DFT results

According to optB88-vdW//r2SCAN+rVV10, the reaction SiH(NMe2)3 → Si(NMe2)3* + H* (SiH(NMe2)3 = tris(dimethylamino)silane) at a full inhibitor layer of aniline (bound by aniline → C6H6N* + ½ H2; 1.9 per nm²) on bare Ru(0001) (1.57 nm² cell) (remark: not checked against measurements; from a constrained structure, not a true saddle) has a transition-state energy (relative to the separated reactants) of -0.54 eV and an activation barrier (from the adsorbed state) of 0.52 eV.

At the ωB97M-V//ωB97X-D3(BJ) level, the gas-phase dissociative ionization e⁻ + TiF3(NH2) → TiF3 + NH2⁺ + 2 e⁻ (remark: not checked against measurements) shows a thermochemical threshold energy at 0 K of 14.52 eV.

According to rev-vdW-DF2, the reaction Al(C2H5)* → Al* + C2H5* on Al-terminated RuAl(100) has a Al-C distance in the transition state (breaking bond) of 3.08 Å, a magnitude of the transition state's imaginary frequency (rigid slab) of 37 cm-1, a net Bader charge on the adsorbate in the transition state of -0.86 e and a zero-point correction to the forward barrier of -0.02 eV.

At the HSE06 on r2SCAN geometries level, an O atom (bonded to 3 Ga at 1.83 to 1.92 Å) in gallium zinc oxide (amorphous, 5 Ga per 1 Zn) (undefected host, quenched structure no. 2) (remark: such values missed their lab check; a learned potential made the glass) shows a quadrupole coupling C_Q of ¹⁷O of 6.35 MHz.

According to r2SCAN ΔSCF on r2SCAN+rVV10 geometries, a surface Zn atom (bonded to 3 O, and to Cl of the adsorbate; 1.7 Å below the adsorbate-free surface's top heavy atom) beside reacted SiCl4 (split into Cl3Si (on O and Zn) and Cl (on Ga)) on InGaZnO₄ (amorphous, bare surface) (adsorbate coverage of 0.86 per nm²) (remark: its lab check passed, but had no case like this; one small patch, and a learned potential made the glass; other products may be lower) has a core-level Zn 2p3/2 binding-energy shift (relative to the substrate's own line) of 0.48 eV, an initial-state part of the Zn 2p3/2 shift (relative to the substrate's own line) of 0.42 eV and a final-state (screening) part of the Zn 2p3/2 shift (relative to the substrate's own line) of 0.06 eV.

At the PBE0-D3(BJ)/SMD//B3LYP-D4 level, Si–Si scission of SiH(SiH₃)₂-SiH₃ (a cluster representing silicon) by HF in combination with HCl in aqueous medium (reactants plus 3 explicit H2O, preformed etchant complex conc. 1 M, direct non-adduct route) (remark: this method missed its lab check) shows a Gibbs energy of the reactant complex relative to the separated reactants (25 °C) of 27.7 kJ/mol, a Gibbs energy of the transition state relative to the separated reactants (Si-F forms, Si-Si breaks and 2 H transfers, 25 °C) of 133.8 kJ/mol and a Gibbs energy of the product complex relative to the separated reactants (25 °C) of -23.0 kJ/mol.

At the r2SCAN level, Sb incorporated on the Si sublattice (SbSi) in β-Si₃N₄ (N↑ − N↓ equivalent to 1 μB at q = 0 and 0 μB at q = -1, higher-lying local minimum at q = 0) (remark: it has rearranged away from the named sites; one charge is never the lowest (negative U); from an extrapolated curve; such barriers missed their lab check, and real ones can be far lower) shows a classical capture barrier from the configuration-coordinate curves (hole capture at charge -1) of 0.08 eV.

At the PBEsol level, t-phase Hf₀.₅Zr₀.₅O₂ (P42/nmc) with 6.25% Ca (cation-site basis) and 3.12% compensating O vacancies (O-site basis) (epitaxial constraint: polar phase (111), biaxial strain 0%, orientation of lowest energy for this phase, 1 SQS, Hf₁₅Zr₁₅Ca₂O₆₂) (remark: not checked against measurements; the tetragonal cell is distorted, and is tetragonal only on average) shows a mean optical permittivity of 5.21.